2H-MoS2 (space group P63/mmc), N on S's site next to Nb on Mo's site, 2H polytype, at the measured lattice, charge -1, Cs symmetry, local vibrational mode: the 3rd highest of 4 | DFT (PBEsol) | mode frequency (harmonic): 538 cm^-1
α-cristobalite SiO2(101) with a single-silanol density of 4.9 nm⁻², band of the antisymmetric C-H stretch of CH3 bonded to Ga (4 modes per cell) at the reacting site after the step O-SiMe3* + GaMe3 → O-GaMe2* + SiMe4 (earlier: SiMe3(NMe2) binds at O-H and loses NMe2 as HNMe2), 1.6 nm² surface cell | r2SCAN+rVV10 (remark: such values missed their lab check in r2SCAN+rVV10; the product may have lower forms) | intensity-weighted mean harmonic frequency: 3113 cm^-1 | anharmonic wavenumber estimated from a Morse potential: 2986 cm^-1 | ν̃_harm with H replaced by ²H: 2303 cm^-1